Calculated properties

* tetragonal Ag3Pt in I4/mmm, no. 139: GGA-PBEsol (remark: without LO-TO splitting) top optical phonon 190 cm⁻¹